crystal  space group  system  functional  remark  result
Cs8CrO5(N3)3F  C2  (100) surface, no spin  r²SCAN  may be polar  surface energy σ 0.17 J/m2
Co2Pd3CuZn6  P-3m1  (10-10) surface  PBEsol  -  surface energy σ 1.74 J/m2
Ca2SbN3  C2/m, no. 12  -  diffusion Monte Carlo on cohesion (with LDA's fixed nodes)  -  diffusion Monte Carlo cohesive energy 4.15 eV per atom
NiAu2As2  P21/c, no. 14  -  r2SCAN+rVV10  -  ΔEf -0.14 eV per atom
BaFeN  Cmcm, no. 63  -  r²SCAN  -  largest atomic magnetic moment 2.40 μ_B; magnetic polarization J 0.00 T; energy of the lowest non-ferromagnetic order relative to the ferromagnetic state -91 meV per magnetic atom
Cu12Fe17RuO40  C2/m, no. 12  -  r²SCAN  -  shear modulus 57 GPa; elastic modulus 153 GPa
Sc2OH4  R3m  -  r²SCAN  -  shear modulus 66 GPa; elastic modulus 160 GPa
PtSc2S4  R-3m, no. 166  -  r2SCAN+rVV10  -  density 4.86 g/cm3; signed distance to the hull of all other phases (positive above) 296 meV per atom; E_coh 5.27 eV per atom; D(EF) 0.12 per eV per atom
GeO (germanium monoxide)  Pca21, no. 29  -  r2SCAN+rVV10  -  density 4.67 g/cm3; E_coh 4.71 eV per atom
CrNi2Ir  Imma, no. 74  -  r²SCAN  -  density 12.35 g/cm3; signed distance to the hull of all other phases (positive above) 59 meV per atom; E_coh 5.05 eV per atom; D(EF) 1.02 per eV per atom
FeCoSi  Pnma, no. 62  -  r²SCAN  -  largest atomic magnetic moment 2.61 μ_B; magnetic polarization J 1.21 T; magnitude of the spin polarisation P at the Fermi energy 47 %; energy of the lowest non-ferromagnetic order relative to the ferromagnetic state 41.1 meV per magnetic atom
AlSi5B23  Cm, no. 8  -  the RPA on formation and cohesion (on r2SCAN's orbitals)  -  cohesive energy in the random-phase approximation 5.33 eV per atom; formation energy E_f at the RPA level -0.02 eV per atom